DFT results

CdSe in R3m, at 300 K by r2SCAN+rVV10 => lattice thermal conductivity along the a axis within a single 100 nm grain 2.9 W/(m·K), grain-interior phonon thermal conductivity parallel to b at 100 nm grain size 2.9 W/(m·K), κL ∥ c (within one 100 nm grain) 2.7 W/(m·K)
RbBe₂P₃O₁₀ in C2/c, at 600 K by r2SCAN => lattice thermal conductivity along the a axis within a single 100 nm grain 2.0 W/(m·K), grain-interior phonon thermal conductivity parallel to b at 100 nm grain size 1.4 W/(m·K), κL ∥ c (within one 100 nm grain) 1.2 W/(m·K)
PtSe₂F in P1̄, at 300 K by r2SCAN+rVV10 => lattice thermal conductivity along the a axis within a single 100 nm grain 3.5 W/(m·K), grain-interior phonon thermal conductivity parallel to b at 100 nm grain size 4.3 W/(m·K), κL ∥ c (within one 100 nm grain) 0.79 W/(m·K)
CsTlY₂S₄ in P6̄m2, at 600 K by r2SCAN+rVV10 => lattice thermal conductivity along the a axis within a single 100 nm grain 1.4 W/(m·K), grain-interior phonon thermal conductivity parallel to b at 100 nm grain size 1.4 W/(m·K), κL ∥ c (within one 100 nm grain) 0.42 W/(m·K)